DFT results

HSE06 hybrid DFT gives Sc migration by the vacancy mechanism in InP (zinc-blende, on In's site, paired with a vacancy of In, charge -3) (remark: this method missed its lab check) a migration barrier (in all three dimensions) of 1.68 eV.
r²SCAN on a learned potential's paths predicts that Y migration by the vacancy mechanism in beta-Y2Si2O7 (C2/m) (charge: 3, path: the easiest) has a migration barrier of 1.41 eV.
HSE06 hybrid DFT predicts that Mn migration by the interstitial mechanism in GaP (F-43m) (zinc-blende, charge 0, unpaired electrons: 3) has a migration barrier (in all three dimensions) of 0.56 eV.
HSE06 hybrid DFT gives $\mathrm{Ca_{i}}$ diffusion in rhombohedral lanthanum aluminum oxide (R-3c, No. 167) (q=+2) a migration barrier (along [1 2 -1]) of 1.22 eV.
HSE06 hybrid DFT gives $\mathrm{Ge_{i}}$ diffusion in wurtzite zinc(II) oxide (P6$_{3}$mc, No. 186) (q=+2) (remark: In r2SCAN a form with the displaced host atom further from the guest, or the host further rearranged, lies up to 0.3 eV below the lowest compact form) a migration barrier (within the (0 0 1) plane) of 0.72 eV.
r2SCAN meta-GGA predicts that He migration by the interstitial mechanism in Si (Fd-3m) (diamond-cubic, charge 0) has a migration barrier (in all three dimensions) of 0.75 eV.
r²SCAN on a learned potential's paths predicts that Ca migration by the interstitial mechanism in scheelite-type CaMoO4 (I41/a) (charge: 2, path: the easiest) has a migration barrier of 0.57 eV.
r2SCAN meta-GGA predicts that La migration by the interstitial mechanism in SnO (P4/nmm) (tetragonal, charge +3) (remark: In r2SCAN a form with the displaced host atom further from the guest, or the host further rearranged, lies up to 0.3 eV below the lowest compact form) has a migration barrier (within the (0 0 1) plane) of 1.50 eV.
r²SCAN on a learned potential's paths gives $\mathrm{Zn_{i}}$ diffusion in clinopyroxene zinc metasilicate (C2/c, No. 15) (ion charge: 2, path: the easiest) a migration barrier of 0.78 eV.
r2SCAN meta-GGA gives diffusion of the $\mathrm{Ag_{Ti}}$-$\mathrm{V_{Ti}}$ complex in C54 titanium disilicide (Fddd, No. 70) a migration barrier (along [0 1 1]) of 4.33 eV, a top of the highest hop in which the guest moves of 1.32 eV and a upper bound on the migration barrier (in all three dimensions) of 4.34 eV.
HSE06 hybrid DFT predicts that diffusion of the $\mathrm{Zn_{Al}}$-$\mathrm{V_{Al}}$ complex in wurtzite aluminum nitride (P6$_{3}$mc, No. 186) (q=-4) (remark: The guest and the vacancy have formal charges of one sign, so they may repel, and be kept together only by the definition) has a migration barrier (within the (0 0 1) plane) of 2.40 eV and a top of the highest hop in which the guest moves of 1.44 eV.
r2SCAN meta-GGA predicts that Ru migration by the interstitial mechanism in Sc2O3 (Ia-3) (bixbyite, charge +1, unpaired electrons: 1) has a migration barrier (in all three dimensions) of 1.97 eV.
r²SCAN+rVV10 on a learned potential's paths gives $\mathrm{S_{i}}$ diffusion in 3R-tungsten disulphide (R3m, No. 160) (path: the easiest) a migration barrier of 0.06 eV.
r2SCAN meta-GGA predicts that $\mathrm{Be_{i}}$ diffusion in rhombohedral yttrium oxyfluoride (R-3m, No. 166) (q=+2) has a migration barrier (within the (0 0 1) plane) of 0.78 eV and a upper bound on the migration barrier (in all three dimensions) of 1.31 eV.
HSE06 hybrid DFT predicts that S migration by the interstitial mechanism in GaSb (F-43m) (zinc-blende, charge 0) (remark: The final single points moved r2SCAN's barrier by -0.23 eV, so it depends on the k-points, or on which electronic state a run finds) has a migration barrier (in all three dimensions) of 0.87 eV.
HSE06 hybrid DFT gives $\mathrm{K_{i}}$ diffusion in orthorhombic disilicon dinitride oxide (q=+1) (remark: this method missed its lab check) a migration barrier (along [0 0 1]) of 0.90 eV.